Calculated properties

At the r²SCAN+rVV10 level, a top Ga atom (originally bonded to 6 F) carrying 1 TMEDA (TMEDA = tetramethylethylenediamine) on GaF3(01-12) at its sixfold site (2.01 nm² cell) shows a Ga Bader charge of 2.15 e, a total ligand charge from Bader analysis of 0.46 e, a Δz of the Ga atom (positive outward) of 0.03 angstrom, a minimum Ga-surface bond length of 1.86 angstrom and a no. of Ga-surface bonds left of 5.